Calculated properties

GaBiTeO$_6$ (P312); r2SCAN shifted to the HSE06 gap; refractive index at long wavelengths 2.10; electronic permittivity 4.40; refractive index at 589 nm 2.16; birefringence at long wavelengths 0.006; birefringence at 589 nm 0.010; Abbe number 23
SrZrZn4 (P6/mmm); r2SCAN; shear modulus 41.2 GPa; Young's modulus 102 GPa; Poisson ratio 0.24; density 5.87 g/cm³; hydrostatic bulk modulus 63.5 GPa; universal anisotropy index 0.87
Fe$_2$BiCl$_8$ (C2/m); r2SCAN+U+rVV10; energy above hull 119 meV/atom; density 3.34 g/cm³; formation energy with spin-orbit coupling -0.974 eV/atom
V4Rh5 (I4/mmm); r2SCAN; states at the Fermi level per eV per atom of its element (V 3d) 1.15; states at the Fermi level per eV per atom of its element (Rh 4d) 0.47
Pt$_6$PdNi$_2$Ca$_3$ (R$\bar{3}$m); r2SCAN; magnetic moment 0.00 μB/atom
barium pyrovanadate (P$\bar{1}$); r2SCAN; electron density of states mass 18 m_e; effective density of conduction states at 300 K 1.9e+21 per cm³; distance to the next conduction band 0.11 eV; hole mass 5.6 m_e; hole density of states mass 9.1 m_e; effective density of valence states at 300 K 6.9e+20 per cm³
CuPdRhV (P4mm); r2SCAN; mean Bader charge (V) 1.26 e; mean Bader charge (Rh) -0.72 e; mean Bader charge (Pd) -0.62 e; mean Bader charge (Cu) 0.09 e
Tl$_2$LaLi (Fm$\bar{3}$m); r2SCAN; unscreened plasma energy of free electrons 4.95 eV; lowest plasmon 10.87 eV; plasmonic quality −ε1/ε2 at 633 nm 0.55; sunlight absorbed by an opaque piece 34 %; daylight through a 10 nm film 28 %; mean interband ε2 from 800 to 2500 nm 37